Computed values

When plattnerite (lead(IV) oxide) (-1.5% uniaxial strain along [100]) is calculated with DFT-LDA (remark: doubtful: the cells may differ in a second way, such as a distortion that only some of them made, so their differences needn't come from the stated change), the ΔE vs. the undeformed cell is -0.755 meV/atom and the uniaxial stress (+ tensile, − compressive) is -0.495 GPa.

When AlPd2TiSr in No. 119 is calculated with GGA-PBEsol, the in-plane ρλ product is 11.67 10⁻¹⁶ Ω m², the product of resistivity and electron mean free path along the c direction is 24.91 10⁻¹⁶ Ω m² and the ν (Hill average) is 0.399.